Computed values

compound; system; theory; remark; mean static electronic polarizability [Å³]
gaseous AsCl2(NiPr2); name: dichloro(diisopropylamino)arsine; ωB97M-V without VV10//ωB97X-D3(BJ); not checked against measurements; 21.0
gaseous Y(NH2)(NMe2)2; name: amidobis(dimethylamido)yttrium; ωB97M-V without VV10//ωB97X-D3(BJ); not checked against measurements; 18.5
gaseous Fe(iPr-amd)2; name: bis(N,N'-diisopropylacetamidinato)iron; ωB97M-V without VV10//ωB97X-D3(BJ); not checked against measurements; 38.7
gaseous Cu(nacnac)(NCMe); name: (acetonitrile)(N,N'-dimethyl-2,4-pentanediiminato)copper; ωB97M-V without VV10//ωB97X-D3(BJ); not checked against measurements; 24.7